HSE12s predicts that Rb11SrK4Zn8Ge8 in #8 has a largest local magnetic moment (spin contribution) of 0.025 Bohr magnetons.

DFT (PBEsol) predicts that Pt5Cu7 in C2/m has a bulk modulus K of 214 GPa.

BLYP predicts that the Sb_{Si} defect in AuAg2SiSe4 in #121 (1 in 4) (remark: doubtful: it includes the strain energy of another functional's geometry) has an energy of substitution of 1.10 eV.

DFT (LDA) gives SnZrNb2S8 in #156 a D(E) averaged from about 0.4 eV below to about 0.4 eV above EF of 0.358 states/eV per atom.